formula & symmetry & case & method & remark & valence band maximum below the vacuum level [eV] \\
\hline
(100)-oriented AlGaAsSb surface & Pmm2 & 10.5 Å film & GGA-PBEsol & - & 4.70 \\
(100)-oriented AuAsO3 surface & C2/m & 4.8 Å film & HSE & - & 7.08 \\
Te2Se & P63mc & sheet, 1 layer & LDA & doubtful & 5.93 \\
(100)-oriented MgS surface & P42/mnm & 10.2 Å film & LDA & - & 6.70 \\
(010)-oriented V2CaO6 surface & C2/c & 9.8 Å film & WC & - & 7.65 \\
(010)-oriented CuScBaSe3 surface & P21/m & 8.0 Å film & HSE & - & 5.36 \\
HfSnO4 & P2/c & (001) surface, 10.5 Å film & r²SCAN & - & 7.03 \\
(100)-oriented HgSr2AsSb surface & Cmc21 & 9.2 Å film & GGA-PBEsol & - & 3.93 \\
(100)-oriented β-PbO2 surface & P42/mnm & 10.0 Å film & GGA-PBEsol & - & 7.71 \\
(100)-oriented InYSe3 surface & P21/m & 13.9 Å film & LDA & - & 5.83 \\
(100)-oriented AgLaOSe surface & P4/nmm & 8.2 Å film & r2SCAN+D4 & - & 3.78 \\
In2Al3Sb5 & I-4m2 & (100) surface, 8.9 Å film & HISS & - & 5.32 \\
(110)-oriented K2RbP surface & Fm-3m & 16.8 Å film & HSE & - & 2.60 \\
(110)-oriented Pb4SSe2Te surface & P4/mmm & 6.2 Å film & r2SCAN+rVV10 & - & 4.33 \\
(100)-oriented SnPb4Se2Te3 surface & I4mm & 4.4 Å film & GGA-PBEsol & - & 4.64 \\
MgHgZn2S4 & R3m & (11-20) surface, 9.8 Å film & HSEsol & - & 6.36 \\
SnPtSSe3 & Cm & sheet, 1 layer & vdW-DF2 & doubtful & 6.18 \\
ZnSn4MgO6 & - & neutral magnesium-on-tin antisite (site 3 of 4) in a sheet, 36-atom cell & HSE03 & doubtful & 5.46 \\
(010)-oriented TiZnO3 surface & Cmc21 & 6.8 Å film & HSE & - & 7.23 \\
BiSb2GaTe6 & Cm & sheet, 3 layers & r2SCAN+D3(BJ)-ATM & doubtful & 4.95 \\
Ta2NbO6 & P42/mnm & (100) surface, 9.9 Å film & LDA & - & 5.27 \\
(100)-oriented In2AgAsSe2 surface & I-4m2 & 10.7 Å film & HISS+SOC & - & 5.05 \\
(110)-oriented Bi2Ba4S surface & C2/m & 8.9 Å film & r²SCAN & - & 2.92 \\
CuLi5O4 & - & (100)-oriented slab, about 10 Å thick (on the ordered crystal's own axes) & r²SCAN & - & 4.47 \\
(11-20)-oriented RhSrF6 surface & R-3m & 7.2 Å film & r²SCAN & - & 7.82 \\
BaTiO3 & C2/m & (001) surface, 12.1 Å film & r2SCAN+D3(BJ)-ATM & - & 6.34 \\
cotunnite-type MnF2 & Pnma & (001) surface, 3.4 Å film & GGA-PBEsol & not the ground state & 5.45 \\
BeZnSe2 & Pmc21 & (010) surface, 19.8 Å film & LDA & - & 5.80 \\
(100)-oriented Ga5N2P3 surface & Imm2 & 7.1 Å film & GGA-PBEsol & - & 5.48 \\
(001)-oriented GaBi3O6 surface & P21/c & 16.2 Å film & HISS+SOC & doubtful: the cells may differ in a second way, such as a distortion that only some of them made, so their differences needn't come from the stated change & 5.92 \\
(100)-oriented MgRb2Cl2I2 surface & I4/mmm & 12.7 Å film & r2SCAN+rVV10 & - & 5.59 \\
(100)-oriented ZnHgMg2Se4 surface & I-42m & 14.8 Å film & r²SCAN & - & 5.92 \\